Computed values

At the r2SCAN+rVV10 level, NiRhBi₆ (space group C2/m) shows an atomic volume of 27.6 Å3/atom.

At the r2SCAN meta-GGA level, ordered HfAs₀.₂₅P₀.₇₅ (space group R3̄m) shows an atomic volume of 18.3 Å3/atom.

According to r2SCAN+rVV10, CaLa4Te5 (space group I4/m) has an atomic volume of 33.3 Å3/atom.

According to r2SCAN meta-GGA, Ru₅Ga₆ (space group Immm) has an atomic volume of 14.4 Å3/atom.